Computed values

Task: estimate the r²SCAN result for P4̅m2 InAlP2 with S at 3.4×10²⁰ cm⁻³ on 1.56% of P sites (ordered alloy, periodic array of neutral dopants, at the undoped r2SCAN lattice, site symmetry mm2) (remark: not checked against measurements).
Answer: average S nearest-neighbor distance 2.546 angstrom, distance from S to its closest neighboring atom 2.422 angstrom, longest bond length around S 2.670 angstrom, displacement of the S atom from its ideal lattice site 0.02 angstrom and average bond length of the replaced host atom before doping 2.463 angstrom